{"formula": "rhombohedral ordered Hf0.75Ti0.25S2", "sg": "R-3m", "xc": "r²SCAN+rVV10", "calculated min. direct gap (incl. SOC) [eV]": 0.78}
{"formula": "Cs2Na2ThO4", "sg": "C2/m", "xc": "DFT (r2SCAN)", "calculated min. direct gap (incl. SOC) [eV]": 2.72}
{"formula": "rhombohedral Rb4BeSb2", "sg": "R-3m", "xc": "r²SCAN+rVV10", "calculated min. direct gap (incl. SOC) [eV]": 1.23}
{"formula": "ThPa2O7", "sg": "R-3m", "xc": "DFT (r2SCAN)", "calculated min. direct gap (incl. SOC) [eV]": 3.25}
{"formula": "Bi2Te7Cl8", "sg": "P-1", "xc": "r²SCAN+rVV10", "calculated min. direct gap (incl. SOC) [eV]": 0.65}
{"formula": "triclinic CsTe4Se2", "sg": "P1", "xc": "r²SCAN+rVV10", "calculated min. direct gap (incl. SOC) [eV]": 0.89}
{"formula": "Cs2PbF4", "sg": "I4/mmm", "xc": "DFT (r2SCAN)", "calculated min. direct gap (incl. SOC) [eV]": 3.03}
{"formula": "monoclinic HgCrO4", "sg": "P2_1/c", "xc": "DFT (r2SCAN)", "calculated min. direct gap (incl. SOC) [eV]": 1.95}
{"formula": "RbAgThCl6", "sg": "P-31c", "xc": "r²SCAN+rVV10", "calculated min. direct gap (incl. SOC) [eV]": 3.82}
{"formula": "monoclinic AgSn2BrCl4", "sg": "C2/m", "xc": "r²SCAN+rVV10", "calculated min. direct gap (incl. SOC) [eV]": 2.80}
{"formula": "tetragonal Cs2(UO2)2(SO4)3", "sg": "P-42_1m", "xc": "DFT (r2SCAN)", "calculated min. direct gap (incl. SOC) [eV]": 2.24}
{"formula": "monoclinic KTlSO4", "sg": "P2_1/m", "xc": "DFT (r2SCAN)", "calculated min. direct gap (incl. SOC) [eV]": 4.72}
{"formula": "rhombohedral SrBi2PdO6", "sg": "R3", "xc": "DFT (r2SCAN)", "calculated min. direct gap (incl. SOC) [eV]": 1.30}
{"formula": "SrPbSn2Cl8", "sg": "P-1", "xc": "r²SCAN+rVV10", "calculated min. direct gap (incl. SOC) [eV]": 3.11}
{"formula": "orthorhombic Na2HgTe2", "sg": "Ibam", "xc": "r²SCAN+rVV10", "calculated min. direct gap (incl. SOC) [eV]": 1.22}
{"formula": "rhombohedral MgGa2HfO6", "sg": "R3", "xc": "DFT (r2SCAN)", "calculated min. direct gap (incl. SOC) [eV]": 4.43}
{"formula": "monoclinic TlY(SO4)2", "sg": "C2/m", "xc": "DFT (r2SCAN)", "calculated min. direct gap (incl. SOC) [eV]": 5.51}
{"formula": "tetragonal AgMg2GaTe4", "sg": "I-42m", "xc": "r²SCAN+rVV10", "calculated min. direct gap (incl. SOC) [eV]": 1.55}
{"formula": "monoclinic Sc2PdPtSb2", "sg": "Pm", "xc": "DFT (r2SCAN)", "calculated min. direct gap (incl. SOC) [eV]": 0.39}
{"formula": "Na2BaHfF8", "sg": "P2/m", "xc": "DFT (r2SCAN)", "calculated min. direct gap (incl. SOC) [eV]": 5.83}
{"formula": "tetragonal TlAcF4", "sg": "I4_1/amd", "xc": "DFT (r2SCAN)", "calculated min. direct gap (incl. SOC) [eV]": 4.95}
{"formula": "trigonal Cs3Bi2F9", "sg": "P321", "xc": "DFT (r2SCAN)", "calculated min. direct gap (incl. SOC) [eV]": 3.96}
{"formula": "orthorhombic Sr2PtO4", "sg": "Pbam", "xc": "DFT (r2SCAN)", "calculated min. direct gap (incl. SOC) [eV]": 1.39}
{"formula": "rhombohedral SnP2Se3S3", "sg": "R3", "xc": "r²SCAN+rVV10", "calculated min. direct gap (incl. SOC) [eV]": 1.10}
{"formula": "rhombohedral RaMg(CO3)2", "sg": "R-3m", "xc": "DFT (r2SCAN)", "calculated min. direct gap (incl. SOC) [eV]": 4.94}
{"formula": "orthorhombic KTl2AuO2", "sg": "Pnnm", "xc": "r²SCAN+rVV10", "calculated min. direct gap (incl. SOC) [eV]": 0.65}
{"formula": "BaSr2WO6", "sg": "P21/c", "xc": "DFT (r2SCAN)", "calculated min. direct gap (incl. SOC) [eV]": 3.58}
{"formula": "K2TaVO6", "sg": "P4mm", "xc": "DFT (r2SCAN)", "calculated min. direct gap (incl. SOC) [eV]": 1.06}
{"formula": "orthorhombic Rb2NaPbCl5", "sg": "Cmc2_1", "xc": "r²SCAN+rVV10", "calculated min. direct gap (incl. SOC) [eV]": 3.46}
{"formula": "Tl3AsS4 fangite", "experimental value": "band gap = 1.8 eV", "xc": "r²SCAN+rVV10", "calculated min. direct gap (incl. SOC) [eV]": 1.65}
{"formula": "orthorhombic Li2SiTe3", "sg": "Cmc2_1", "xc": "r²SCAN+rVV10", "calculated min. direct gap (incl. SOC) [eV]": 1.67}
{"formula": "Cs3KCd2Sn2", "sg": "Pm", "xc": "DFT (r2SCAN)", "calculated min. direct gap (incl. SOC) [eV]": 0.53}